Calculated properties

SrZnOS (strontium zinc oxysulfide) (P63mc) by r2SCAN with independent particles and r2SCAN's gap, where absorption reaches 1 per μm → threshold energy hν for an absorption coefficient of 1 per micron 3.15 eV
Ho2MoSi2 (P4/mbm) by a learned potential, Reuss's bound at 300 K, on a structure that the potential relaxed and DFT didn't → Reuss bulk modulus at 300 K from a machine-learning interatomic potential 117.4 GPa